a mean-field microkinetic model on rev-vdW-DF2 (worse than guessing on published processes) gives three-reactant thermal ALD of iridium on the Ir(111) facet, with an IrCl(CO)3 dose, then a CH3CH2I dose, then a H2 dose (doses: 10 Pa for 2 s then 100 Pa for 10 s then 100 Pa for 10 s, with 5 s purges) (remark: this model missed its lab check; the model has no sink for the precursor's carbon, so any that stays limits growth; self-limited growth) a net Ir gain per ALD cycle at a substrate temperature of 100 °C of 0.55 atoms/nm² and a net Ir gain per ALD cycle at a substrate temperature of 200 °C of 10 atoms/nm².
a mean-field microkinetic model on RPBE//rev-vdW-DF2 (worse than guessing on published processes) predicts that IrSi growth on Si-terminated IrSi(011) (unit cell with b < a < c) by thermal ALD with sequential pulses of (η5-C5H5)Ir(C2H4)2 and Si2H6 (doses: 10 Pa for 2 s then 100 Pa for 10 s, with 5 s purges) (remark: this model missed its lab check; growth from the precursor alone may be false; the model has no sink for the precursor's carbon, so any that stays limits growth; no growth of IrSi; that may be false, as this functional puts deposition too far uphill) has a net Ir gain per ALD cycle at a substrate temperature of 400 °C of 0.00 atoms/nm² and a net Si gain per ALD cycle at a substrate temperature of 400 °C of 0.00 atoms/nm².